- cubic In3S4(311) surface (No. 227): r²SCAN+rVV10 vacuum work function 4.49 eV
- CaHf3S6 (I41/amd), (001) surface: r²SCAN+rVV10 vacuum work function 4.08 eV
- Ni3Ge4 (C2/m), (20-1) surface, no spin: DFT (r2SCAN) vacuum work function 4.50 eV
- Mg2Ti3Rh2AuIn3 (I-4m2), (001) surface: DFT (r2SCAN) vacuum work function 3.61 eV
- SrOs2RhIrB4 (P2), (101) surface: DFT (r2SCAN) vacuum work function 2.85 eV
- Mg2NiZnGe2 (P-4m2), (001) surface, no spin: DFT-PBEsol vacuum work function 3.91 eV
- orthorhombic LiMn9Ge8Te18(010) surface (No. 65): DFT (r2SCAN) vacuum work function 4.59 eV
- Sr2Pt (I4/mcm), (100) surface: DFT (r2SCAN) vacuum work function 2.49 eV
- orthorhombic CaCu2Ga(210) surface (No. 33): DFT (r2SCAN) vacuum work function 3.41 eV
- orthorhombic ThPtSb3(100) surface (No. 57): DFT (r2SCAN) vacuum work function 4.48 eV
- rhombohedral Sc2SbTe(10-17) surface (No. 166): r²SCAN+rVV10 vacuum work function 3.82 eV
- monoclinic Zr8Re(11-1) surface (No. 12): DFT (r2SCAN) vacuum work function 3.15 eV
- KGa3Al2SnP6 (R3m), (11-20) surface: DFT (r2SCAN) vacuum work function 4.65 eV
- orthorhombic Li2In3Sn3(100) surface (No. 44): DFT (r2SCAN) vacuum work function 4.37 eV
- PtAuTe4 (P-3m1), (0001) surface: r²SCAN+D4 vacuum work function 4.69 eV
- hexagonal Ta2CuZn3(11-22) surface (No. 194): DFT (r2SCAN) vacuum work function 4.30 eV
- hexagonal Mg2SbN(10-10) surface (No. 194): DFT (r2SCAN) vacuum work function 3.90 eV
- In2GeTe3 (Imm2), (010) surface: DFT (r2SCAN) vacuum work function 4.08 eV
- Ir2Sb3 (P63/mmc), (11-20) surface: DFT-PBEsol vacuum work function 4.69 eV
- tetragonal Y2ScAlN(110) surface (No. 123): DFT (r2SCAN) vacuum work function 2.63 eV
- rhombohedral Ca3Sc4O8(10-11) surface (No. 166): DFT (r2SCAN) vacuum work function 3.26 eV
- Ca4Nd2Sn2CO (P4/mmm), (110) surface: DFT (r2SCAN) vacuum work function 2.05 eV
- trigonal Ni2Be3Si(01-11) surface (No. 164), spin polarization neglected: DFT-PBEsol vacuum work function 4.60 eV
- rhombohedral Hf4AsN4Cl2(0001) surface (No. 166): r²SCAN+rVV10 vacuum work function 5.85 eV
- Hf6O (R-3), (2-1-13) surface: DFT (r2SCAN) vacuum work function 3.98 eV
- orthorhombic Hf2O(120) surface (No. 58): DFT (r2SCAN) vacuum work function 3.76 eV
- CoAs (Pnma), (101) surface: DFT (r2SCAN) vacuum work function 5.13 eV
- rhombohedral Pd3B2(10-14) surface (No. 167): DFT (r2SCAN) vacuum work function 4.60 eV
- Mo(111) surface: DFT (r2SCAN) vacuum work function 4.01 eV [experimental value: work function 4.37 eV (single crystal, (111) face, recommended from several methods)]
- rhombohedral TiWC2(10-14) surface (No. 166): DFT-PBEsol vacuum work function 4.51 eV
- orthorhombic Ta3Re(114) surface (No. 71): DFT (r2SCAN) vacuum work function 4.21 eV
- hexagonal HfN(10-10) surface (No. 194): DFT-PBEsol vacuum work function 3.08 eV [experimental value: HfN (Fm-3m): work function 3.7 eV]